DFT results

When Ca2Ga6Rh (space group #12) is calculated with r2SCAN, the average Bader charge of Ca is 1.35 e, the average Bader charge of Rh is -1.04 e and the average Bader charge of Ga is -0.28 e.
We ran r2SCAN on SnTiY (space group #129) and found that its net magnetization is 0.095 T and its spin polarization at E_F is -26 %.
When CCr2Ir (space group #194) is calculated with r2SCAN, the average Bader charge of Cr is 1.14 e, the average Bader charge of Ir is -0.80 e and the average Bader charge of C is -1.49 e.
We ran r2SCAN+rVV10 on CTe3Ti3 (space group #11) and found that its electronic density of states at the Fermi level N(E_F) is 0.37 per eV per atom.
When Al4GaV4 (space group #139) is calculated with r2SCAN, the real relative permittivity (n² − k²) at 633 nm is 16 and the Im(ε) at 633 nm is 24.
We ran r2SCAN on MoTaZr2 (space group #99) and found that its average volume per atom is 19.8 Å^3/atom.
We ran r2SCAN on Ba2Cu4Te4O11Cl4 (space group P-1) and found that its effective electron mass at 10° to the [1−10] direction is 2.8 m_e and its effective electron mass at 11° to the [110] direction is 5.2 m_e.
We ran r2SCAN+rVV10 on F6HTc (space group #2) and found that its size of the H NMR quadrupolar coupling C_Q is 0.068 MHz and its highest nuclear quadrupole resonance frequency of hydrogen is 0.055 MHz.